Computed values

Compound & Space group & System & Functional & Cell volume per atom [A^3/atom] \\
\hline
NbTiGe2Si2 & C2, no. 5 & +1% uniaxial strain along [100] & PET-MAD-S 1.6 (machine-learned potential) & 15.2 \\